Simulation summary

r2SCAN gives an O atom (bonded to 2 Ga and 1 Zn at 1.82 to 1.93 Å) in Ga-Zn-O in the amorphous phase (Ga:Zn at. ratio 1:1) (non-defective cell, melt-quench realization 1) (remark: such values missed their lab check; a learned potential made the glass) a quadrupole coupling C_Q of ¹⁷O of 5.44 MHz and a field-gradient asymmetry η of 0.55.
r2SCAN predicts that an O atom (bonded to 2 In and 2 Zn; 3.18 Å from the defect) at an O vacancy holding one H (charge -1; as H on metal; the missing O was bonded to 4 In; nearest metals In at 1.9 Å, In at 2.2 Å, In at 2.3 Å, In at 2.7 Å and Zn at 2.9 Å) in In-Zn-O in the amorphous phase (In:Zn at. ratio 1:2) (remark: such values missed their lab check; a learned potential made the glass; it may ionize in a larger cell; metals trap two of the electrons, and in HSE06 such forms are almost never as stable as charge +1; the sign means little, as η is near 1) has a quadrupole coupling C_Q of ¹⁷O of 2.01 MHz and a field-gradient asymmetry η of 0.97.
LAK on r²SCAN geometries gives an O atom (bonded to 1 In and 3 Zn; 3.75 Å from the defect) at interstitial H (charge -1; as a hydroxyl; nearest metals Zn at 2.3 Å, Zn at 2.3 Å, Zn at 2.6 Å, Zn at 2.7 Å and Zn at 2.9 Å) in amorphous In-Zn oxide (In:Zn = 1:5) (remark: such values missed their lab check; a learned potential made the glass; it may ionize in a larger cell; metals trap two of the electrons, and in HSE06 such forms are almost never as stable as charge +1) a quadrupole coupling C_Q of ¹⁷O of -1.87 MHz.
r2SCAN predicts that an O atom (bonded to 2 In and 2 Zn; to 3 In and 1 Zn without the defect; 2.61 Å from the defect) at an O vacancy (charge +2; the missing O was bonded to 3 In and 1 Zn; nearest metals Zn at 2.1 Å, In at 2.5 Å, In at 2.8 Å, In at 2.9 Å and Zn at 3.2 Å) in amorphous oxide with a metal composition of In:Ga:Zn = 5:1:3 (remark: such values missed their lab check; a learned potential made the glass; includes a lasting rearrangement of the glass) has a quadrupole coupling C_Q of ¹⁷O of 2.38 MHz and a field-gradient asymmetry η of 0.53.
LAK on r²SCAN geometries gives an O atom (bonded to 1 In and 3 Zn; 3.47 Å from the defect) at interstitial H (charge +1; as a hydroxyl; nearest metals Ga at 2.5 Å, In at 2.8 Å, In at 2.9 Å, In at 3.0 Å and In at 3.0 Å) in a-InGaZnO4 at a low density of 4.75 g/cm³ (remark: such values missed their lab check; a learned potential made the glass; includes a lasting rearrangement of the glass) a quadrupole coupling C_Q of ¹⁷O of -1.08 MHz.
HSE06 on r²SCAN geometries predicts that an O atom (bonded to 2 Ga and 2 Zn; to 1 Ga and 2 Zn without the defect; 3.84 Å from the defect) at interstitial H (charge +1; as a hydroxyl; nearest metals Zn at 2.3 Å, Zn at 2.4 Å, Ga at 2.5 Å, In at 2.9 Å and In at 2.9 Å) in amorphous In-Ga-Zn oxide (In:Ga:Zn = 2:1:3) (remark: such values missed their lab check; a learned potential made the glass) has a quadrupole coupling C_Q of ¹⁷O of 3.44 MHz.
HSE06 on r²SCAN geometries gives an O atom (bonded to 2 In and 2 Zn at 1.96 to 2.21 Å) in amorphous oxide with a metal composition of In:Ga:Zn = 5:1:6 (non-defective cell, melt-quench realization 1) (remark: such values missed their lab check; a learned potential made the glass) a quadrupole coupling C_Q of ¹⁷O of -1.94 MHz.
HSE06 on r²SCAN geometries gives an O atom (bonded to 4 Zn; 3.37 Å from the defect) at interstitial H (charge -1; as a hydroxyl; nearest metals Zn at 2.5 Å, Zn at 2.5 Å, Zn at 2.5 Å, Zn at 2.6 Å and Zn at 3.1 Å) in amorphous oxide with a metal composition of In:Ga:Zn = 1:1:4 (remark: such values missed their lab check; a learned potential made the glass; metals trap two of the electrons, and in HSE06 such forms are almost never as stable as charge +1; the sign means little, as η is near 1) a quadrupole coupling C_Q of ¹⁷O of 2.47 MHz.